First-principles data

Calculations on an O atom (bonded to 4 Ga at 1.85 to 2.16 Å) in a-Ga2O3 (undefected host, quenched structure no. 6) with LAK on r2SCAN geometries (remark: such values missed their lab check; a learned potential made the glass) yield a quadrupole coupling C_Q of ¹⁷O of 2.00 MHz.

Calculations on an O atom (bonded to 1 In and 2 Ga; 3.94 Å from the defect) at interstitial H (charge +1; as a hydroxyl; nearest metals Zn at 2.2 Å, In at 2.4 Å, In at 2.6 Å, Ga at 2.6 Å and In at 2.9 Å) in amorphous indium gallium zinc oxide with an atomic ratio of In:Ga:Zn = 3:1:1 with HSE06 on r2SCAN geometries (remark: such values missed their lab check; a learned potential made the glass) yield a quadrupole coupling C_Q of ¹⁷O of 5.87 MHz.

Calculations on an O atom (bonded to 1 In and 2 Ga; 3.80 Å from the defect) at interstitial H (charge +1; as a hydroxyl; nearest metals Ga at 2.2 Å, Ga at 2.5 Å, In at 2.6 Å, Ga at 2.8 Å and Ga at 3.0 Å) in amorphous indium-gallium oxide (1:5 In:Ga) with HSE06 on r2SCAN geometries (remark: such values missed their lab check; a learned potential made the glass) yield a quadrupole coupling C_Q of ¹⁷O of 6.99 MHz.

With HSE06 on r2SCAN geometries, we obtain for an O atom (bonded to 4 In; 3.56 Å from the defect) at an O vacancy holding one H (charge +1; as H on metal; the missing O was bonded to 3 In and 1 Ga; nearest metals In at 2.0 Å, In at 2.4 Å, Ga at 2.5 Å, In at 2.6 Å and In at 2.8 Å) in amorphous In-Ga oxide (In:Ga = 3:1) (remark: such values missed their lab check; a learned potential made the glass; includes a lasting rearrangement of the glass; the sign means little, as η is near 1) a quadrupole coupling C_Q of ¹⁷O of 2.08 MHz.

Calculations on an O atom (bonded to 2 Ga and 1 Zn; to 1 Ga and 2 Zn without the defect; 3.24 Å from the defect) at interstitial H (charge -1; as a hydroxyl; nearest metals Ga at 2.3 Å, Zn at 2.6 Å, Ga at 2.6 Å, In at 2.8 Å and In at 2.8 Å) in amorphous In-Ga-Zn oxide (In:Ga:Zn = 2:1:3) with LAK on r2SCAN geometries (remark: such values missed their lab check; a learned potential made the glass; metals trap two of the electrons, and in HSE06 such forms are almost never as stable as charge +1; includes a lasting rearrangement of the glass) yield a quadrupole coupling C_Q of ¹⁷O of 5.50 MHz.

With r²SCAN, we obtain for an O atom (bonded to 2 Ga and 1 Zn; to 1 In, 2 Ga and 1 Zn without the defect; 2.36 Å from the defect) at an O vacancy (charge +2; the missing O was bonded to 2 Ga and 1 Zn; nearest metals Ga at 1.9 Å, Zn at 2.3 Å, Ga at 2.6 Å, Zn at 3.2 Å and Zn at 3.2 Å) in amorphous indium gallium zinc oxide with an atomic ratio of In:Ga:Zn = 1:2:1 (remark: such values missed their lab check; a learned potential made the glass) a quadrupole coupling C_Q of ¹⁷O of 5.12 MHz and a field-gradient asymmetry η of 0.84.

Calculations on an O atom (bonded to 3 In and 1 Ga; 3.21 Å from the defect) at an O vacancy holding one H (charge +1; as H on metal; the missing O was bonded to 1 In, 1 Ga and 1 Zn; nearest metals Ga at 1.8 Å, Zn at 2.0 Å, In at 2.2 Å, In at 3.3 Å and In at 3.7 Å) in amorphous In-Ga-Zn oxide (In:Ga:Zn = 10:1:1) with LAK on r2SCAN geometries (remark: such values missed their lab check; a learned potential made the glass; the structure isn't a minimum in HSE06) yield a quadrupole coupling C_Q of ¹⁷O of 2.85 MHz.

Calculations on an O atom (bonded to 2 In and 2 Zn at 1.92 to 2.18 Å) in amorphous In-Zn oxide (In:Zn = 1:2) (defect-free, quenched sample 6) with r2SCAN with semicore states (remark: such values missed their lab check; a learned potential made the glass; the sign means little, as η is near 1) yield a quadrupole coupling C_Q of ¹⁷O of -1.24 MHz.